DFT results

* amorphous In-Ga oxide (In:Ga = 1:5), O atom (bonded to 3 Ga; 3.09 Å from the defect) at an O vacancy (charge 0; the missing O was bonded to 3 Ga; nearest metals Ga at 1.5 Å, Ga at 1.7 Å, Ga at 1.9 Å, Ga at 3.6 Å and Ga at 3.6 Å): LAK on r²SCAN geometries (remark: such values missed their lab check; a learned potential made the glass) ¹⁷O quadrupolar coupling constant C_Q 6.02 MHz
* amorphous Ga-Zn oxide (Ga:Zn = 5:1), O atom (bonded to 1 Ga and 2 Zn; 3.05 Å from the defect) at interstitial H (charge +1; as a hydroxyl; nearest metals Ga at 2.3 Å, Ga at 2.5 Å, Zn at 2.6 Å, Ga at 2.6 Å and Zn at 3.1 Å): HSE06 on r²SCAN geometries (remark: such values missed their lab check; a learned potential made the glass) ¹⁷O quadrupolar coupling constant C_Q 6.27 MHz
* amorphous InGaZnO4 (cooled at 3 K/ps), O atom (bonded to 3 In and 1 Zn; 2.58 Å from the defect) at an O vacancy with one H 4.4 Å away (charge +1; as H on metal; the missing O was bonded to 2 Ga and 1 Zn; the metals nearest to the vacant site are Ga at 1.8 Å, Ga at 2.0 Å, Zn at 2.7 Å, Zn at 2.9 Å and Zn at 3.2 Å): HSE06 on r²SCAN geometries (remark: such values missed their lab check; a learned potential made the glass) ¹⁷O quadrupolar coupling constant C_Q 2.01 MHz
* a-In-Zn-O (cation ratio In:Zn = 1:5), O atom (bonded to 2 In and 2 Zn; 2.90 Å from the defect) at an O vacancy holding one H (charge +1; as H on metal; the missing O was bonded to 4 Zn; nearest metals Zn at 1.9 Å, Zn at 1.9 Å, Zn at 2.1 Å, Zn at 2.6 Å and Zn at 3.2 Å): LAK on r²SCAN geometries (remark: such values missed their lab check; a learned potential made the glass) ¹⁷O quadrupolar coupling constant C_Q -2.20 MHz
* amorphous multicomponent oxide with In, Ga and Zn cations in a mole ratio of 2:1:1, O atom (bonded to 3 In; 3.94 Å from the defect) at an O vacancy with one H 3.7 Å away (charge -1; as H on metal; the missing O was bonded to 1 In, 1 Ga and 1 Zn; the metals nearest to the vacant site are In at 2.2 Å, In at 2.6 Å, Ga at 3.3 Å, Zn at 3.6 Å and Ga at 3.8 Å): LAK on r²SCAN geometries (remark: such values missed their lab check; a learned potential made the glass; it may ionize in a larger cell; metals trap two of the electrons, and in HSE06 such forms are almost never as stable as charge +1; includes a lasting rearrangement of the glass) ¹⁷O quadrupolar coupling constant C_Q 2.61 MHz
* amorphous multicomponent oxide with In, Ga and Zn cations in a mole ratio of 2:3:1, O atom (bonded to 2 In and 1 Ga; 3.29 Å from the defect) at an O vacancy holding two H (charge +2; as one H on metal and a hydroxyl; the missing O was bonded to 2 In and 1 Ga; nearest metals Ga at 1.8 Å, In at 2.1 Å, In at 2.5 Å, Ga at 2.9 Å and Zn at 3.1 Å): LAK on r²SCAN geometries (remark: such values missed their lab check; a learned potential made the glass) ¹⁷O quadrupolar coupling constant C_Q 4.82 MHz
* amorphous In-Zn oxide (In:Zn = 1:2), O atom (bonded to 1 In and 3 Zn; 3.18 Å from the defect) at interstitial H (charge -1; as H on metal; nearest metals In at 1.9 Å, In at 2.0 Å, Zn at 2.8 Å, In at 2.9 Å and Zn at 3.1 Å): LAK on r²SCAN geometries (remark: such values missed their lab check; a learned potential made the glass; usually not the lowest form at this charge) ¹⁷O quadrupolar coupling constant C_Q 1.69 MHz
* a-Ga-Zn-O (cation ratio Ga:Zn = 2:1), O atom (bonded to 2 Ga and 1 Zn; 2.63 Å from the defect) at an O vacancy holding one H (charge -1; as H on metal; the missing O was bonded to 3 Ga; nearest metals Ga at 1.5 Å, Ga at 1.7 Å, Ga at 2.1 Å, Zn at 3.6 Å and Ga at 3.6 Å): LAK on r²SCAN geometries (remark: such values missed their lab check; a learned potential made the glass; metals trap two of the electrons) ¹⁷O quadrupolar coupling constant C_Q 6.09 MHz
* a-In-Zn-O (cation ratio In:Zn = 5:1), O atom (bonded to 3 In; to 4 In without the defect; 1.76 Å from the defect) at an O vacancy (charge +2; the missing O was bonded to 3 In; nearest metals In at 1.9 Å, In at 2.1 Å, In at 3.0 Å, In at 3.6 Å and In at 3.7 Å): DFT-r2SCAN (remark: such values missed their lab check; a learned potential made the glass; includes a lasting rearrangement of the glass) ¹⁷O quadrupolar coupling constant C_Q 6.10 MHz, quadrupole asymmetry parameter η 0.38
* amorphous In-Ga-Zn oxide (In:Ga:Zn = 3:2:1), O atom (bonded to 3 In and 1 Ga at 1.92 to 2.40 Å), defect-free, quenched sample 6: HSE06 on r²SCAN geometries (remark: such values missed their lab check; a learned potential made the glass) ¹⁷O quadrupolar coupling constant C_Q 3.33 MHz
* a-Ga-Zn-O (cation ratio Ga:Zn = 1:2), O atom (bonded to 1 Ga and 3 Zn at 1.84 to 2.05 Å), defect-free, quenched sample 4: HSE06 on r²SCAN geometries (remark: such values missed their lab check; a learned potential made the glass) ¹⁷O quadrupolar coupling constant C_Q -2.22 MHz
* amorphous Ga-Zn oxide (Ga:Zn = 1:1), O atom (bonded to 1 Ga and 3 Zn; 3.34 Å from the defect) (the lower in coupling of 2 such) at interstitial H (charge -1; as a hydroxyl; nearest metals Zn at 2.4 Å, Ga at 2.4 Å, Zn at 2.4 Å, Zn at 2.6 Å and Ga at 3.2 Å): LAK on r²SCAN geometries (remark: such values missed their lab check; a learned potential made the glass; metals trap two of the electrons; includes a lasting rearrangement of the glass) ¹⁷O quadrupolar coupling constant C_Q -2.86 MHz